Calculated properties

InGaAl2O6 (space group R3) (-0.8% uniaxial strain along [0001]) was studied in HSE06@PBE, where its calculated minimum direct band gap equals 4.774 eV.
TiWO₅ (space group Cc) ((100) biaxial strain, ε = +2.4%) was studied in mBJ, where its calculated minimum direct band gap equals 3.179 eV.
La₃NbO₇ (space group Cmcm) ((001) biaxial strain, ε = +2%) was studied in hybrid DFT (HSE06), where its calculated minimum direct band gap equals 4.463 eV.
When unstrained CdS (sphalerite, F-43m) is measured, the band gap is 2.42 eV (298 K). Within PBE0, zincblende CdS (space group F4̄3m) (+1.5% biaxial strain in (110), no Poisson relaxation) is found to have a calculated minimum direct band gap of 2.497 eV.
Within DFT (PBEsol), BaSnO₂ (space group P4mm) ((001) biaxial strain, ε = -0.75%) is found to have a calculated minimum direct band gap of 1.524 eV.
Ga₂InN₃ (space group P3̄m1) was studied in DFT (PBE), where its calculated minimum direct band gap equals 1.066 eV.
Within HSE06@PBE, a 2D sheet of GeSb₂Se₄ is found to have a calculated minimum direct band gap of 0.768 eV.
When BaTiO3 (tetragonal, P4mm) is measured, the smallest direct gap is 3.05 eV (single crystal, 298 K, from k^2 extrapolation, optical absorption edge). Within HSEsol, BaTiO₃ (space group I4/m) is found to have a calculated minimum direct band gap of 3.990 eV.